Relaxed structures from a DFT study of Ir(cyclo[CH2CH2CHCHCH2CHCHCH])(MeCp) adsorbed on Ir(100)

They can include metastable forms and reference structures, such as a clean host or a free molecule. Learned potentials proposed many of the starting structures, and made any amorphous part.

A slab (C14H18Ir126), relaxed in rev-vdW-DF2 with the first 75 atoms held:
158
Lattice="13.643 0 0 0 13.643 0 0 0 27.5" pbc="T T F"
Ir 0 0 6
Ir 2.729 0 6
Ir 5.457 0 6
Ir 8.186 0 6
Ir 10.914 0 6
Ir 0 2.729 6
Ir 2.729 2.729 6
Ir 5.457 2.729 6
Ir 8.186 2.729 6
Ir 10.914 2.729 6
Ir 0 5.457 6
Ir 2.729 5.457 6
Ir 5.457 5.457 6
Ir 8.186 5.457 6
Ir 10.914 5.457 6
Ir 0 8.186 6
Ir 2.729 8.186 6
Ir 5.457 8.186 6
Ir 8.186 8.186 6
Ir 10.914 8.186 6
Ir 0 10.914 6
Ir 2.729 10.914 6
Ir 5.457 10.914 6
Ir 8.186 10.914 6
Ir 10.914 10.914 6
Ir 1.364 1.364 7.929
Ir 4.093 1.364 7.929
Ir 6.822 1.364 7.929
Ir 9.55 1.364 7.929
Ir 12.279 1.364 7.929
Ir 1.364 4.093 7.929
Ir 4.093 4.093 7.929
Ir 6.822 4.093 7.929
Ir 9.55 4.093 7.929
Ir 12.279 4.093 7.929
Ir 1.364 6.822 7.929
Ir 4.093 6.822 7.929
Ir 6.822 6.822 7.929
Ir 9.55 6.822 7.929
Ir 12.279 6.822 7.929
Ir 1.364 9.55 7.929
Ir 4.093 9.55 7.929
Ir 6.822 9.55 7.929
Ir 9.55 9.55 7.929
Ir 12.279 9.55 7.929
Ir 1.364 12.279 7.929
Ir 4.093 12.279 7.929
Ir 6.822 12.279 7.929
Ir 9.55 12.279 7.929
Ir 12.279 12.279 7.929
Ir 0 0 9.859
Ir 2.729 0 9.859
Ir 5.457 0 9.859
Ir 8.186 0 9.859
Ir 10.914 0 9.859
Ir 0 2.729 9.859
Ir 2.729 2.729 9.859
Ir 5.457 2.729 9.859
Ir 8.186 2.729 9.859
Ir 10.914 2.729 9.859
Ir 0 5.457 9.859
Ir 2.729 5.457 9.859
Ir 5.457 5.457 9.859
Ir 8.186 5.457 9.859
Ir 10.914 5.457 9.859
Ir 0 8.186 9.859
Ir 2.729 8.186 9.859
Ir 5.457 8.186 9.859
Ir 8.186 8.186 9.859
Ir 10.914 8.186 9.859
Ir 0 10.914 9.859
Ir 2.729 10.914 9.859
Ir 5.457 10.914 9.859
Ir 8.186 10.914 9.859
Ir 10.914 10.914 9.859
Ir 1.364 1.36 11.82
Ir 4.083 1.38 11.837
Ir 6.832 1.354 11.8
Ir 9.543 1.366 11.819
Ir 12.271 1.364 11.817
Ir 1.385 4.093 11.826
Ir 6.804 4.091 11.824
Ir 9.536 4.082 11.812
Ir 12.262 4.094 11.806
Ir 1.364 6.83 11.817
Ir 4.088 6.81 11.824
Ir 6.826 6.837 11.785
Ir 9.55 6.83 11.793
Ir 12.274 6.827 11.814
Ir 4.088 9.548 11.81
Ir 1.365 9.552 11.807
Ir 6.822 9.552 11.804
Ir 9.552 9.552 11.807
Ir 12.274 9.553 11.805
Ir 1.362 12.278 11.804
Ir 4.091 12.277 11.806
Ir 6.826 12.264 11.795
Ir 9.554 12.273 11.799
Ir 12.277 12.279 11.801
Ir 4.077 4.093 11.865
Ir 10.898 2.729 13.631
Ir 13.627 2.742 13.644
Ir 8.192 5.483 13.6
Ir 10.886 5.46 13.617
Ir 13.625 5.453 13.638
Ir 2.725 8.2 13.631
Ir 5.463 8.186 13.618
Ir 8.185 8.185 13.626
Ir 10.912 8.187 13.627
Ir 13.637 8.207 13.626
Ir 2.727 10.918 13.628
Ir 5.458 10.903 13.626
Ir 8.187 10.912 13.625
Ir 10.914 10.916 13.628
Ir 13.64 10.916 13.626
Ir 2.715 13.633 13.635
Ir 5.452 13.595 13.607
Ir 8.204 13.618 13.615
Ir 10.916 13.642 13.628
Ir 13.636 13.624 13.627
Ir 5.505 2.614 13.702
Ir 8.152 2.741 13.708
Ir 5.482 5.515 13.658
Ir 2.677 2.729 13.815
Ir 2.675 5.489 13.792
Ir 4.339 4.134 15.498
C 0.309 3.398 15.632
H 6.275 0.872 15.654
C 6.115 1.978 15.693
C 0.302 4.913 15.664
C 7.419 2.699 15.783
C 1.726 2.956 15.825
C 1.75 5.322 15.807
H 6.394 5.929 16
H 8.229 2.063 16.18
H 13.179 2.9 16.237
H 8.263 4.635 16.224
H 1.866 1.978 16.299
H 1.913 6.299 16.278
H 4.138 1.631 16.366
C 2.465 4.134 16.399
C 6.163 4.944 16.428
H 11.93 5.226 16.407
C 4.943 2.361 16.537
C 7.386 4.04 16.533
H 12.977 6.662 16.527
C 12.958 5.566 16.613
C 5.072 4.953 17.355
H 2.516 4.137 17.503
H 4.579 5.922 17.509
H 7.55 3.811 17.605
H 13.211 5.29 17.655
C 5.213 2.542 18.048
H 6.238 2.209 18.275
C 4.994 3.99 18.515
H 4.548 1.866 18.608
H 4.007 4.092 18.993
H 5.729 4.281 19.288

A slab (C14H18Ir126), relaxed in rev-vdW-DF2 with the first 75 atoms held:
158
Lattice="13.643 0 0 0 13.643 0 0 0 27.5" pbc="T T F"
Ir 0 0 6
Ir 2.729 0 6
Ir 5.457 0 6
Ir 8.186 0 6
Ir 10.914 0 6
Ir 0 2.729 6
Ir 2.729 2.729 6
Ir 5.457 2.729 6
Ir 8.186 2.729 6
Ir 10.914 2.729 6
Ir 0 5.457 6
Ir 2.729 5.457 6
Ir 5.457 5.457 6
Ir 8.186 5.457 6
Ir 10.914 5.457 6
Ir 0 8.186 6
Ir 2.729 8.186 6
Ir 5.457 8.186 6
Ir 8.186 8.186 6
Ir 10.914 8.186 6
Ir 0 10.914 6
Ir 2.729 10.914 6
Ir 5.457 10.914 6
Ir 8.186 10.914 6
Ir 10.914 10.914 6
Ir 1.364 1.364 7.929
Ir 4.093 1.364 7.929
Ir 6.822 1.364 7.929
Ir 9.55 1.364 7.929
Ir 12.279 1.364 7.929
Ir 1.364 4.093 7.929
Ir 4.093 4.093 7.929
Ir 6.822 4.093 7.929
Ir 9.55 4.093 7.929
Ir 12.279 4.093 7.929
Ir 1.364 6.822 7.929
Ir 4.093 6.822 7.929
Ir 6.822 6.822 7.929
Ir 9.55 6.822 7.929
Ir 12.279 6.822 7.929
Ir 1.364 9.55 7.929
Ir 4.093 9.55 7.929
Ir 6.822 9.55 7.929
Ir 9.55 9.55 7.929
Ir 12.279 9.55 7.929
Ir 1.364 12.279 7.929
Ir 4.093 12.279 7.929
Ir 6.822 12.279 7.929
Ir 9.55 12.279 7.929
Ir 12.279 12.279 7.929
Ir 0 0 9.859
Ir 2.729 0 9.859
Ir 5.457 0 9.859
Ir 8.186 0 9.859
Ir 10.914 0 9.859
Ir 0 2.729 9.859
Ir 2.729 2.729 9.859
Ir 5.457 2.729 9.859
Ir 8.186 2.729 9.859
Ir 10.914 2.729 9.859
Ir 0 5.457 9.859
Ir 2.729 5.457 9.859
Ir 5.457 5.457 9.859
Ir 8.186 5.457 9.859
Ir 10.914 5.457 9.859
Ir 0 8.186 9.859
Ir 2.729 8.186 9.859
Ir 5.457 8.186 9.859
Ir 8.186 8.186 9.859
Ir 10.914 8.186 9.859
Ir 0 10.914 9.859
Ir 2.729 10.914 9.859
Ir 5.457 10.914 9.859
Ir 8.186 10.914 9.859
Ir 10.914 10.914 9.859
Ir 1.366 1.36 11.81
Ir 4.104 1.359 11.825
Ir 9.534 1.354 11.838
Ir 12.281 1.363 11.806
Ir 1.362 4.094 11.804
Ir 4.077 4.097 11.785
Ir 6.824 4.075 11.824
Ir 9.561 4.104 11.8
Ir 12.293 4.097 11.795
Ir 1.362 6.823 11.807
Ir 4.085 6.821 11.793
Ir 6.833 6.808 11.812
Ir 9.548 6.815 11.819
Ir 12.284 6.825 11.799
Ir 1.362 9.546 11.805
Ir 4.088 9.545 11.814
Ir 6.82 9.533 11.806
Ir 9.551 9.543 11.817
Ir 12.278 9.548 11.801
Ir 1.362 12.279 11.807
Ir 4.085 12.278 11.817
Ir 6.822 12.299 11.826
Ir 9.555 12.278 11.819
Ir 12.279 12.277 11.804
Ir 6.822 1.349 11.865
Ir 0.011 2.729 13.626
Ir 2.728 2.734 13.619
Ir 10.963 2.724 13.608
Ir 0.003 5.458 13.625
Ir 2.729 5.457 13.626
Ir 5.431 5.463 13.6
Ir 10.94 5.476 13.615
Ir 2.728 8.183 13.627
Ir 5.455 8.158 13.617
Ir 8.185 8.17 13.631
Ir 10.916 8.187 13.628
Ir 13.641 8.186 13.628
Ir -0.001 10.912 13.626
Ir 2.707 10.909 13.626
Ir 5.462 10.897 13.639
Ir 8.172 10.898 13.644
Ir 10.934 10.908 13.627
Ir 2.715 13.64 13.632
Ir 10.924 13.63 13.635
Ir 13.64 13.641 13.628
Ir 5.399 2.753 13.658
Ir 8.3 2.777 13.702
Ir 8.173 5.424 13.708
Ir 5.426 13.589 13.792
Ir 8.186 13.591 13.814
Ir 6.781 1.611 15.499
C 7.518 11.224 15.632
C 8.936 3.388 15.692
H 10.042 3.549 15.654
C 6.003 11.217 15.665
C 8.213 4.691 15.783
C 7.96 12.641 15.824
C 5.594 12.665 15.807
H 4.983 3.662 16.004
H 6.276 5.534 16.226
H 8.848 5.502 16.181
H 8.016 10.451 16.237
H 4.618 12.828 16.279
H 8.939 12.78 16.297
H 9.285 1.411 16.364
C 5.97 3.432 16.43
H 5.693 9.202 16.41
C 6.783 13.38 16.399
C 8.555 2.215 16.537
C 6.873 4.657 16.534
H 4.255 10.248 16.529
C 5.351 10.23 16.614
C 5.964 2.341 17.357
H 4.996 1.847 17.513
H 6.782 13.429 17.503
H 7.102 4.821 17.606
H 5.626 10.485 17.656
C 8.375 2.484 18.048
H 8.706 3.51 18.276
C 6.928 2.263 18.516
H 9.052 1.821 18.608
H 6.828 1.276 18.993
H 6.638 2.997 19.291

A slab (C14H18Ir126), relaxed in rev-vdW-DF2 with the first 75 atoms held:
158
Lattice="13.643 0 0 0 13.643 0 0 0 27.5" pbc="T T F"
Ir 0 0 6
Ir 2.729 0 6
Ir 5.457 0 6
Ir 8.186 0 6
Ir 10.914 0 6
Ir 0 2.729 6
Ir 2.729 2.729 6
Ir 5.457 2.729 6
Ir 8.186 2.729 6
Ir 10.914 2.729 6
Ir 0 5.457 6
Ir 2.729 5.457 6
Ir 5.457 5.457 6
Ir 8.186 5.457 6
Ir 10.914 5.457 6
Ir 0 8.186 6
Ir 2.729 8.186 6
Ir 5.457 8.186 6
Ir 8.186 8.186 6
Ir 10.914 8.186 6
Ir 0 10.914 6
Ir 2.729 10.914 6
Ir 5.457 10.914 6
Ir 8.186 10.914 6
Ir 10.914 10.914 6
Ir 1.364 1.364 7.929
Ir 4.093 1.364 7.929
Ir 6.822 1.364 7.929
Ir 9.55 1.364 7.929
Ir 12.279 1.364 7.929
Ir 1.364 4.093 7.929
Ir 4.093 4.093 7.929
Ir 6.822 4.093 7.929
Ir 9.55 4.093 7.929
Ir 12.279 4.093 7.929
Ir 1.364 6.822 7.929
Ir 4.093 6.822 7.929
Ir 6.822 6.822 7.929
Ir 9.55 6.822 7.929
Ir 12.279 6.822 7.929
Ir 1.364 9.55 7.929
Ir 4.093 9.55 7.929
Ir 6.822 9.55 7.929
Ir 9.55 9.55 7.929
Ir 12.279 9.55 7.929
Ir 1.364 12.279 7.929
Ir 4.093 12.279 7.929
Ir 6.822 12.279 7.929
Ir 9.55 12.279 7.929
Ir 12.279 12.279 7.929
Ir 0 0 9.859
Ir 2.729 0 9.859
Ir 5.457 0 9.859
Ir 8.186 0 9.859
Ir 10.914 0 9.859
Ir 0 2.729 9.859
Ir 2.729 2.729 9.859
Ir 5.457 2.729 9.859
Ir 8.186 2.729 9.859
Ir 10.914 2.729 9.859
Ir 0 5.457 9.859
Ir 2.729 5.457 9.859
Ir 5.457 5.457 9.859
Ir 8.186 5.457 9.859
Ir 10.914 5.457 9.859
Ir 0 8.186 9.859
Ir 2.729 8.186 9.859
Ir 5.457 8.186 9.859
Ir 8.186 8.186 9.859
Ir 10.914 8.186 9.859
Ir 0 10.914 9.859
Ir 2.729 10.914 9.859
Ir 5.457 10.914 9.859
Ir 8.186 10.914 9.859
Ir 10.914 10.914 9.859
Ir 1.379 1.369 11.834
Ir 4.09 1.365 11.815
Ir 6.821 1.362 11.804
Ir 9.532 1.364 11.815
Ir 12.283 1.357 11.802
Ir 1.386 4.095 11.819
Ir 4.09 4.094 11.84
Ir 6.84 4.1 11.837
Ir 9.54 4.085 11.818
Ir 12.26 4.103 11.809
Ir 1.367 6.828 11.82
Ir 4.08 6.823 11.813
Ir 6.821 6.822 11.808
Ir 9.539 6.822 11.815
Ir 12.271 6.825 11.815
Ir 1.363 9.555 11.803
Ir 4.087 9.558 11.801
Ir 6.82 9.552 11.798
Ir 9.549 9.553 11.802
Ir 12.28 9.557 11.794
Ir 1.365 12.283 11.807
Ir 4.087 12.272 11.802
Ir 6.823 12.27 11.796
Ir 9.555 12.276 11.801
Ir 12.28 12.279 11.799
Ir 10.928 2.708 13.602
Ir 13.632 2.745 13.646
Ir 10.928 5.464 13.641
Ir 2.722 8.207 13.628
Ir 5.45 8.201 13.617
Ir 8.182 8.225 13.619
Ir 10.921 8.203 13.617
Ir 13.636 8.21 13.626
Ir 2.726 10.916 13.628
Ir 5.457 10.911 13.623
Ir 8.186 10.919 13.622
Ir 10.916 10.917 13.623
Ir 13.64 10.916 13.625
Ir 2.732 13.625 13.634
Ir 5.463 13.618 13.615
Ir 8.187 13.621 13.615
Ir 10.916 13.641 13.623
Ir 13.637 13.626 13.628
Ir 5.468 2.624 13.655
Ir 8.209 2.709 13.726
Ir 5.463 5.534 13.651
Ir 13.634 5.455 13.65
Ir 2.691 2.696 13.823
Ir 2.689 5.504 13.802
Ir 8.123 5.464 13.782
Ir 4.381 4.084 15.392
C 0.339 3.383 15.639
H 10.277 5.811 15.643
C 0.334 4.898 15.676
C 9.279 5.286 15.653
H 8.543 7.283 15.743
C 1.753 2.933 15.819
C 1.776 5.314 15.792
C 8.197 6.228 15.804
H 6.686 1.692 15.946
C 7.06 2.721 15.945
C 8.494 2.79 15.858
H 8.961 1.82 16.073
H 10.414 3.573 16.161
H 6.155 6.619 16.24
H 1.907 1.973 16.323
H 13.217 2.884 16.251
C 9.382 3.93 16.331
C 2.542 4.122 16.279
H 1.949 6.274 16.293
C 6.095 3.672 16.533
H 12.026 5.131 16.597
H 12.992 6.631 16.559
C 13.041 5.54 16.684
C 7.02 6.157 16.752
H 5.441 3.021 17.168
H 2.865 4.133 17.346
H 9.286 4.06 17.427
C 6.582 4.838 17.397
H 7.268 6.842 17.586
H 13.404 5.322 17.707
H 7.379 4.469 18.067
H 5.748 5.105 18.068
